With r2SCAN meta-GGA, we obtain for interstitial Ni in rutile TiO2 [P42/mnm] a relaxation volume of one Ni interstitial of 11.4 Å^3 and a change in total magnetization of the cell upon insertion of one Ni atom of 2.56 μB.